Simulation summary

r²SCAN on r²SCAN+rVV10 geometries gives reacted CF2 (split into C (on N and Ta) and 2 × F (on Ta)) on bare cubic TaN(100), distorted (coverage 0.65 per nm²) (remark: the thin slab distorts; the surface is metastable, as it has a lower form; other products may be lower) a work function of the adsorbate-covered surface of 3.99 eV.